[GGA-PBE] Pt2CoNiGa3Al3 in Pm: avg. distance from Ni to its 11 NNs = 2.631 Å, avg. distance from Co to its 11 NNs = 2.631 Å